First-principles data

| crystal | symmetry | method | electron-phonon coupling λ |
|---|---|---|---|
| Ba₂ZnGa₇ intermetallic | P-4m2 | linear response in r2SCAN | 0.37 |